PBE+D3(BJ) predicts that Sn2TiSe6 (C2/m) has a formation energy of -0.56 eV/atom.
DFT (r2SCAN) gives Bi3Au2Ag2K8Sb (Cm) (remark: doubtful: it includes the strain energy of another functional's geometry) a formation energy of -0.49 eV/atom.
DFT (LDA) predicts that Th4AsP3Te4 (I-42m) (remark: doubtful: it includes the strain energy of another functional's geometry) has a formation energy of -1.17 eV/atom.
DFT (PBEsol) predicts that Ga2NP (Pmn21) has a formation energy of -0.30 eV/atom.
PET-OMat-S (machine-learned potential) gives TiMo2NiGe8 (Pm) a formation energy of -0.13 eV/atom.
DFT (PBEsol) gives AlInO3 (Cm) a formation energy of -2.24 eV/atom.
DFT (LDA) predicts that ScGeSbTe4 (R3m) has a formation energy of -0.32 eV/atom.
DFT (PBE) predicts that tetragonal scheelite bismuth orthovanadate has a formation energy of -1.98 eV/atom.